Computed values

| Crystal | Case | Method | Remark | Result |
|---|---|---|---|---|
| unsupported 6-cation-layer HfO2 (101) slab cleaved from the tetragonal P42/nmc phase | indexed on a 3.6 × 3.6 × 5.2 Å cell, bare, doped with 1 La for Hf and 1 interstitial H per 45 Å² cell, dopants in the outermost cation layer | r2SCAN+rVV10 | not checked against measurements; the doped film is only metastable | mean effective coordination number of La 6.9; mean bond length of La 2.457 Å; mean Bader charge of La 2.19 e; shortest distance from La to H 3.73 Å; mean change in the bond vectors far from the dopants 0.01 Å |
| a free-standing (101) film of 6 cation layers cut from tetragonal (P42/nmc) Hf0.5Zr0.5O2 | indexed on a 3.6 × 3.6 × 5.2 Å cell, Hf and Zr in alternate planes, bare, doped with 2 La for Hf and 1 O vacancy per 45 Å² cell, dopants in the second cation layer | r2SCAN+rVV10 | not checked against measurements; the doped film is only metastable | mean effective coordination number of La 7.7; mean bond length of La 2.425 Å; mean Bader charge of La 2.14 e; shortest distance from La to La 3.57 Å; shortest distance from La to O vacancy 3.99 Å; mean change in the bond vectors far from the dopants 0.05 Å |